Crystal; Symmetry; System; Theory; Remark; Result
Ni3Sn7; Im-3m; neutral vacancy on the Sn sublattice (V(Sn)) (7-fold site), 40-site supercell, μ_Sn at the Sn-rich limit; PBEsol; doubtful; formation energy -0.01 eV
Ti3InN; C2/m; (100) surface, 13.3 Å film; r²SCAN; -; "mean distance to the nearest neighbour 2.212 Å; distance between the film's outermost nuclei 11.39 Å; shortest distance between two atoms 1.986 Å"
MgRuIrGe; F-43m; -; PBEsol+DMFT; -; "largest lasting moment of a d shell in the paramagnet 0.078 μB; largest instantaneous moment of a d shell 1.364 μB"
AuBa2; I4/mmm; neutral Ba self-interstitial (Ba(i)), 27-atom host supercell; r²SCAN; -; largest shift of a host atom 0.423 Å
P2W; Cmc2_1; Ca substitutional on W (Ca(W)), 1-in-12 replacement; HSE06; -; density of states within about 0.4 eV of the Fermi level 0.166 states/eV per atom
BaIr2Sn2; I4/mmm; -; PET-MAD-S 1.6 (machine-learned potential); -; "shear modulus (Hill average) 40.30 GPa; Young's modulus (Hill average) 102.4 GPa; elastic constant C11 138.8 GPa; elastic constant C12 50.27 GPa; elastic constant C13 55.08 GPa; elastic constant C33 86.43 GPa"
Rb4SSe4Te; Cm; -; PBEsol; -; formation energy -0.80 eV/atom
InMg4Pd3; P4/mmm; Sn substitutional on Mg (Sn(Mg)), 1-in-16 replacement; LDA; -; density of states within about 0.4 eV of the Fermi level 0.333 states/eV per atom
AgAl4Co2; R-3m; neutral Ag on the Co site (Ag(Co)), 28-atom host supercell; PBEsol; -; "density of states within about 0.4 eV of the Fermi level 0.588 states/eV per atom; spin polarisation near the Fermi level -7.86 %; net spin moment of the cell 1.797 μB; largest spin moment on one atom 0.526 μB"
cubic spinel O4V2Zn; -; Pt substitutional on vanadium (Pt(V)), 1-in-8 replacement; r²SCAN; not the ground state; "density of states within about 0.4 eV of the Fermi level 0.406 states/eV per atom; spin polarisation near the Fermi level 73.19 %; net spin moment of the cell 13.91 μB; largest spin moment on one atom 1.890 μB"
Al6CoCu3; P3m1; Si substitutional on Al (Si(Al)) (site 6 of 6), 1-in-18 replacement; PBEsol; -; density of states within about 0.4 eV of the Fermi level 0.237 states/eV per atom
PdSe6Zr2(001) slab; C2/m; slab thickness = 10.1 Å; r²SCAN; -; surface energy 0.65 J/m2